DFT results

[DFT-PBEsol] La6Bi2AsTe3 (space group P-1), neutral Te vacancy defect (VTe) (site 1 of 2), 36-atom cell: density of states within about 0.4 eV of the Fermi level = 0.542 states/eV per atom
[DFT-PBEsol] Pt5PdZn2 (space group Pbam), Cu substituting for Zn, 1 in 8: density of states within about 0.4 eV of the Fermi level = 0.800 states/eV per atom